Q: What does DFT-r2SCAN give for neutral V_{Cs} in Mg2RbCsSb2 (P4mm, #99) (24-atom supercell, referenced to the pure elements)?
A: The formation energy is 2.03 eV.

Task: estimate the DFT (LDA) result for neutral V_{Co} in Co3Ru3W2 (P-6m2, #187) (24-atom supercell, referenced to the pure elements) (remark: doubtful: it includes the strain energy of another functional's geometry).
Answer: formation energy 2.81 eV

Task: estimate the MACE-MPA-0 (machine-learned potential) result for neutral V_{Ca} (6-fold site) in Pd2Ca3 (P4/mbm, #127) (30-atom supercell, Ca-rich conditions).
Answer: formation energy 2.25 eV

Task: estimate the DFT-HSE06 result for a neutral Y vacancy (12-fold site) in Y2Pd5Si2 (P4/mmm) (36-atom cell, from the pure elements) (remark: doubtful: it includes the strain energy of another functional's geometry).
Answer: formation energy 4.61 eV

Task: estimate the DFT-HSE06 result for neutral Sc_{Bi} in BiSc4Se3 (Pmmm, #47) (32-atom supercell, referenced to the pure elements) (remark: doubtful: it includes the strain energy of another functional's geometry).
Answer: formation energy 3.07 eV

Task: estimate the DFT-HSE06 result for neutral V_{Se} in InSeS (P21/c, #14) (24-atom supercell, referenced to the pure elements) (remark: doubtful: it includes the strain energy of another functional's geometry).
Answer: formation energy 0.95 eV

Task: estimate the DFT-PBEsol result for a neutral C interstitial in BaPdP (P213) (24-atom cell, from the pure elements).
Answer: formation energy 2.73 eV

Q: What does DFT-r2SCAN give for a neutral Sn interstitial in SnGe13 (P1) (28-atom cell, Sn-rich) (remark: doubtful: a label or description may not fit the structure that was computed)?
A: The formation energy is 4.19 eV.